Calculated properties

According to r²SCAN+rVV10, Y₂Rb₂SeS₃ (space group P3m1, #156) has an ab-plane effective electron mass of 0.54 mₑ and a c-axis electron effective mass of 0.69 mₑ.
According to r²SCAN+U, Cr₂CeTlO₈ (space group C2/m, #12) has a m_e*[010] of 1.8 mₑ, an electron effective mass perpendicular to the bc plane of 2.4 mₑ and a c-axis electron effective mass of 7.0 mₑ.